Simulation summary

C11b Pd2Hf by r2SCAN => average QTAIM atomic volume of Hf 12.9 Å3, average QTAIM atomic volume of Pd 18.8 Å3
GaCu2LaSi in #107 by r2SCAN => average QTAIM atomic volume of La 21.3 Å3, average QTAIM atomic volume of Cu 15.3 Å3, average QTAIM atomic volume of Ga 17.8 Å3, average QTAIM atomic volume of Si 18.8 Å3
Al3Ru2MnTi3 in #189 by r2SCAN => average QTAIM atomic volume of Ti 10.4 Å3, average QTAIM atomic volume of Mn 19.6 Å3, average QTAIM atomic volume of Ru 25.2 Å3, average QTAIM atomic volume of Al 9.9 Å3
Zn9Rh2Y3 in #71 by r2SCAN => average QTAIM atomic volume of Y 15.7 Å3, average QTAIM atomic volume of Rh 20.7 Å3, average QTAIM atomic volume of Zn 17.0 Å3
CuAg4Au4 in I4/mmm by r2SCAN => average QTAIM atomic volume of Cu 12.1 Å3, average QTAIM atomic volume of Ag 15.9 Å3, average QTAIM atomic volume of Au 18.8 Å3
BiPm2Cs3S6 in #12 by r2SCAN+rVV10 => average QTAIM atomic volume of Cs 36.1 Å3, average QTAIM atomic volume of Pm 18.8 Å3, average QTAIM atomic volume of Bi 22.5 Å3, average QTAIM atomic volume of S 32.6 Å3
SnFe2 in #62 by r2SCAN => average QTAIM atomic volume of Fe 13.1 Å3, average QTAIM atomic volume of Sn 18.9 Å3
Ba2FeTiO6 in P3m1 by r2SCAN+U => average QTAIM atomic volume of Ba 21.2 Å3, average QTAIM atomic volume of Fe 7.0 Å3, average QTAIM atomic volume of Ti 6.9 Å3, average QTAIM atomic volume of O 12.5 Å3